compound; space group; case; functional; result
ordered Na0.75Li1.25Se; P-43m, cubic; -; GGA-PBE; bulk modulus 29 GPa
antifluorite magnesium stannide; Fm-3m, cubic; neutral magnesium interstitial (Mg_i), supercell size: 24 atoms; GGA-PBEsol; density of states within about 0.4 eV of the Fermi level 0.190 states/eV per atom